First-principles data

Crystal	Symmetry	Case	Functional	Remark	Result	measured
rhombohedral Zn4Hg2S5Se	R3m, no. 160	under biaxial strain of +2% in the (0001) plane	CAM-B3LYP	-	atomic volume 23.1 Å³/atom	-
CsCu2BiCl6	R-3	-3% uniaxial strain along [0001], other dimensions held	SevenNet-0 (machine-learned potential)	-	strain energy per atom 1.477 meV per atom; uniaxial stress (tension positive) -0.474 GPa	-
TiAl3-type Ga3Nb	-	-	BEEF-vdW	-	ρλ perpendicular to the c-axis 51.54 10⁻¹⁶ Ω m²; ρλ along the c-axis 37.93 10⁻¹⁶ Ω m²	-
monoclinic zinc mercury oxide ZnHg2O3	Cc, no. 9	-	GGA-PBEsol	-	ΔE_f -0.63 eV/atom	-
hexagonal intermetallic Sr2AuGa3	P-6m2, no. 187	-	LDA	-	atomic volume 23.9 Å³/atom	-
orthorhombic SiTe2	Ibam, no. 72	under biaxial strain of +0.75% in the (001) plane	rVV10	-	atomic volume 35.1 Å³/atom	-
tetragonal intermetallic Ti2VSn	P4/mmm, no. 123	-	GGA-PBEsol	-	atomic volume 16.5 Å³/atom	-
monoclinic AgLi3Br3I	Cm, no. 8	-	HSE06	-	calculated E_gap 4.34 eV	-
hexagonal titanium indium oxide Ti2InO	P63/mmc, no. 194	-	GGA-PBEsol	-	c33 238.4 GPa; c44 86.67 GPa; Poisson's ratio (Voigt–Reuss–Hill average) 0.297; v_L (polycrystal) 5.885 km s⁻¹; polycrystalline shear wave velocity 3.163 km s⁻¹; Debye temperature from elastic wave velocities 435.8 K	-
PtRhIn2	P4/mmm	-	optB86b-vdW	doubtful: it includes the strain energy of another functional's geometry	ΔE_f -0.38 eV/atom	-
tetragonal HgBeGe2As4	I-42m, no. 121	-	PET-OMat-S (machine-learned potential)	-	atomic volume 23.2 Å³/atom	-
Ba2Ag	Amm2	-	PET-OMat-S (machine-learned potential)	-	modulus of rigidity (Hill average) 7.28 GPa; isotropic Young's modulus in the Voigt–Reuss–Hill (VRH) scheme 18.49 GPa; Poisson's ratio (Voigt–Reuss–Hill average) 0.269; v_L (polycrystal) 2.303 km s⁻¹; polycrystalline shear wave velocity 1.294 km s⁻¹; Debye temperature from elastic wave velocities 117.4 K	-
rock-salt MgSe	Fm-3m, no. 225	+1.2% axial strain in the [001] direction	DD-r2SCANH	-	calculated E_gap 3.17 eV	unstrained MgSe (zincblende, F-43m): band gap = 4.0 eV
hexagonal close-packed Pd	-	-	TPSS	-	DOS within ~0.2 eV of E_F 2.347 states/eV per atom	-
cubic intermetallic Na2LiPb	F-43m, no. 216	-	GGA-PBEsol	-	DOS within ~0.2 eV of E_F 0.521 states/eV per atom; average electron speed at the Fermi level 5.457 10⁵ m/s; modulus of rigidity (Hill average) 8.97 GPa; isotropic Young's modulus in the Voigt–Reuss–Hill (VRH) scheme 23.37 GPa; c11 24.42 GPa; c12 17.39 GPa	-
monoclinic ordered CuBS1.5Se0.5	C2, no. 5	+2% (001) biaxial strain, out-of-plane dimension fixed	DD-RSH-CAM	-	calculated E_gap 3.03 eV	-
rhombohedral IrCo3GeSi3	R3, no. 146	-	GGA-PBEsol	-	modulus of rigidity (Hill average) 98.41 GPa; isotropic Young's modulus in the Voigt–Reuss–Hill (VRH) scheme 258.9 GPa; c11 357.1 GPa; c12 166.1 GPa; c13 164.8 GPa; c33 397.8 GPa	-
hexagonal vanadium hafnium sulfide VHfS4	P-6m2, no. 187	in the unit cell of WHfS4	r2SCAN+D3(BJ)	-	lowest Γ-point phonon frequency excluding acoustic modes (imaginary reported as negative) 22.79 cm⁻¹	-
monoclinic InAlGaB2N5	Cm, no. 8	under biaxial strain of -2.4% in the (001) plane	GGA-PBEsol	-	strain energy per atom 14.57 meV per atom; mean in-plane stress σ_∥ (positive = tensile) -10.70 GPa	-
SiWO5	C2/c	-	r²SCAN	-	electron effective mass m* 1.05 m_0	-
monoclinic ordered In0.75Al0.25Sb	Pm, no. 6	-	HISS	-	calculated minimum vertical band gap 1.157 eV	-
monoclinic CdCaSrTeO6	Cm, no. 8	in the unit cell of SrCaMgTeO6	r²SCAN	-	mean NN distance 1.996 Å; mean distance d_avg of the 6 nearest atoms from the Cd site 2.169 Å	-
LiMg3La2Pd4	C222	-	PET-MAD-S 1.6 (machine-learned potential)	-	atomic volume 20.9 Å³/atom	-
orthorhombic ordered LaRuSi0.5Ge0.5	Imma, no. 74	-	r2SCAN+SOC	-	DOS within ~0.4 eV of E_F 0.663 states/eV per atom; alloy formation enthalpy from the P4/nmm parent compounds LaRuGe and LaRuSi -0.456 meV per atom	-
orthorhombic intermetallic MnCoRuSn	Pmmm, no. 47	-	MACE-MPA-0 (machine-learned potential)	without LO-TO splitting	highest optical phonon frequency at Γ 249 cm⁻¹	-
trigonal GaInNAs	P3m1, no. 156	-	GGA-PBEsol	-	lowest Γ-point phonon frequency excluding acoustic modes (imaginary reported as negative) 31.10 cm⁻¹	-
orthorhombic magnesium lutetium aluminum oxide MgLuAlO4	Imma, no. 74	+1% axial strain in the [010] direction	r²SCAN	without LO-TO splitting	highest optical phonon frequency at Γ 674 cm⁻¹	-
triclinic ordered GaSe1.75S0.25	P1, no. 1	-	HSE06	-	atomic volume 26.8 Å³/atom	-
monoclinic barium phosphide BaP4	P21/c, no. 14	-	PET-OMAD-S (machine-learned potential)	doubtful: it relaxed to a cell whose proportions differ from the given one's by over 8%	bulk modulus K 36 GPa	-
trigonal PtZrS3Te	P3m1, no. 156	under biaxial strain of +1% in the (0001) plane	rVV10	-	atomic volume 23.7 Å³/atom	-
tetragonal CuLi2SbS4	I-4, no. 82	-	HSE06	doubtful: it includes the strain energy of another functional's geometry	ΔE_f -0.73 eV/atom	-
trigonal Cs3ClBr2	P-3m1, no. 164	-	r²SCAN	without LO-TO splitting	highest optical phonon frequency at Γ 124 cm⁻¹	-